{"formula": "NbTi3Fe3KO12", "sg": "R3, rhombohedral", "xc": "r2SCAN+U, with HSE06's ε∞", "maximum phonon frequency ω_max at Γ (with NAC) [cm^-1]": 789, "maximum principal refractive index n_max": 2.40}
{"formula": "AlGeTaO6", "sg": "P4_2nm, tetragonal", "xc": "r²SCAN", "volume per atom [Å³/atom]": 10}
{"formula": "SnNiMn", "sg": "F-43m, cubic", "case": "(111) face", "xc": "r²SCAN", "E_surf [J/m²]": 1.2}
{"formula": "NbSc2B5", "sg": "Cmcm, orthorhombic", "xc": "r²SCAN", "remark": "the magnetic order is undecided", "magnetic moment per atom [Bohr magnetons per atom]": 0.1}